| Formula | Space group | Case | Theory | Remark | Result | observed |
|---|---|---|---|---|---|---|
| RuTlF6 | R-3m, rhombohedral | (11-20) surface plane, 11.5 Å thick layer | HSE06 | - | maximum atom-resolved spin moment 2.272 μB | - |
| Zr3Mn3Ge2Si | P-62m, hexagonal | (10-10) surface plane, 22.7 Å thick layer | HSEsol | doubtful: it includes the strain energy of another functional's geometry | surface energy σ 2.46 J m-2 | - |
| TeO2 | Ima2 | N substituting for O (site 2 of 3), 1 in 32 | PBEsol | - | total spin magnetic moment of the cell 1 μB; maximum atom-resolved spin moment 0.196 μB | - |
| Fe2PdB2 | P4/mbm, tetragonal | - | PBEsol | - | C13 191.2 GPa; C33 297.8 GPa; C44 151.9 GPa; maximum atom-resolved spin moment 1.796 μB; Poisson's ratio (Hill) 0.330; longitudinal wave velocity of the polycrystalline aggregate 6.557 km/s | - |
| MgPt4Pd4 | I4/mmm, tetragonal | (1 0 0) surface plane, 8.3 Å thick layer | r2SCAN | - | computed bandgap energy 0.00 eV | - |
| Rb2LaBiSe4 | P2/m, monoclinic | bismuth-site zinc, site fraction 1/4 | PBEsol | - | total spin magnetic moment of the cell 1 μB; maximum atom-resolved spin moment 0.345 μB | - |
| Ta3Al2C | P4132 | (001) surface, 5.3 Å film | r²SCAN+SOC | - | surface energy σ 2.98 J m-2 | - |
| SrYAgSSe2 | Cmcm, orthorhombic | (1 1 0) surface plane, 7.8 Å thick layer | HSE06 | - | surface energy σ 0.61 J m-2 | - |
| Pt | Fm-3m | (311) surface, 9.5 Å film | r2SCAN | - | vacuum work function 5.60 eV | Pt (Fm-3m): work function = 5.36 eV (approximate value) |
| Y4Ag3Zn | P4/mmm, tetragonal | - | vdW-DF2 | doubtful: it includes the strain energy of another functional's geometry | formation enthalpy -0.37 eV/atom | - |
| Cd3ZnS2Se2 | Amm2, orthorhombic | neutral selenium vacancy defect, supercell size: 32 atoms, reference: pure elements | LDA | doubtful: it includes the strain energy of another functional's geometry | formation energy 2.26 eV | - |
| Zr4Sb2AsP | P-3m1, trigonal | - | PBEsol | - | unit-cell parameter a 3.833 angstrom; unit cell dimension c 13.29 angstrom; mass density 7.015 g/cm3; mean NN distance 2.694 angstrom; shortest interatomic distance 2.586 angstrom | - |
| Ca3InN3 | Cmcm | - | SevenNet-l3i5 (machine-learned potential) | - | mean atomic volume 17.4 Å³ per atom | - |
| Ti2Ir2CoCuAl2 | P-4m2, tetragonal | neutral cobalt-on-iridium antisite (site 1 of 2), supercell size: 32 atoms, reference: pure elements | PBEsol | - | formation energy 0.81 eV | - |
| TlCuBiCl6 | C2 | (100) surface, 10.4 Å film | PBEsol | doubtful: the gap is so narrow that the bands may be crossed or inverted | computed bandgap energy 0.06 eV | - |
| Nb2W2S7Se | P1, triclinic | neutral selenium-on-sulfur antisite (site 5 of 7), 24 atoms per supercell | mBEEF | - | density of states within about 0.4 eV of the Fermi energy 0.453 states/eV per atom | - |
| RuFeRhGa | F-43m, cubic | (1 1 0) surface plane, 8.4 Å thick layer | WC | - | vacuum work function 4.65 eV | - |
| GdCu2Ge2 | I4/mmm, tetragonal | (1 0 0) surface plane, 4.0 Å thick layer | r2SCAN | - | magnetic moment per atom 1.42 Bohr magnetons per atom | - |
| NaSbSe2 | C2/m, monoclinic | - | LAK | - | strong optical absorption onset E_onset at 10 μm⁻¹ 1.874 eV; reflectance R at λ = 589 nm 37.62 %; index of refraction n for 589 nm light 4.111; extinction coefficient at 589 nm 0.489; index of refraction n for 193 nm light 0.626; extinction coefficient at 193 nm 1.990 | - |
| RbSmSe2 | R-3m | (11-20) surface, 4.3 Å film | HSE06 | - | magnetic moment per atom 1.25 Bohr magnetons per atom | - |
| Mg2Al2S2Se3 | P-3m1 | sheet, 1 layer | rVV10 | - | ionisation energy 4.88 eV | - |
| Mg5Y | P4/mmm | (101) surface, 10.0 Å film | r²SCAN+D3(BJ) | - | vacuum work function 3.65 eV | - |
| MnPt4Co5 | P4/m, tetragonal | - | N12 | doubtful: it includes the strain energy of another functional's geometry | formation enthalpy -0.05 eV/atom | - |
| body-centered cubic vanadium | - | substitutional cobalt, doped with 12.5% cobalt | PBEsol+DMFT | - | long-time d-shell moment in the paramagnet (maximum over sites) 0.258 μB; largest equal-time local magnetic moment of any d shell 1.908 μB | - |
| Ti3PN | Cmcm, orthorhombic | - | LDA | - | density of states within about 0.2 eV of the Fermi energy 0.449 states/eV per atom | - |
| Cd2TaNbO7 | Cm, monoclinic | - | HSE06 | - | computed bandgap energy 4.69 eV | - |
| Ga4Se3S | Cm, monoclinic | nanosheet, 1 ML | HSE06@PBE | doubtful | ionisation energy 6.41 eV | - |
| Zr4Ti4Cu3Ag | I4mm, tetragonal | - | r2SCAN | - | density of states within about 0.4 eV of the Fermi energy 0.840 states/eV per atom; highest Γ-point phonon frequency of the simulation cell 284.1 cm^-1 | - |
| rocksalt tantalum carbide | Fm-3m, cubic | (0 0 1) surface plane, 11.1 Å thick layer | r²SCAN+rVV10 | - | density of states within about 0.2 eV of the Fermi energy 0.311 states/eV per atom | - |
| La2Rh3ZnGe4 | P-4m2, tetragonal | - | r²SCAN+D3(BJ)-ATM | - | density of states within about 0.4 eV of the Fermi energy 0.584 states/eV per atom | - |
| RhPt5 | Cmmm, orthorhombic | - | r²SCAN-L | - | density of states within about 0.2 eV of the Fermi energy 1.871 states/eV per atom | - |
| antiperovskite Sc3InN | - | indium-site lead, site fraction 1/7 | HSE06 | doubtful: it includes the strain energy of another functional's geometry | substitution energy E_sub 0.39 eV | - |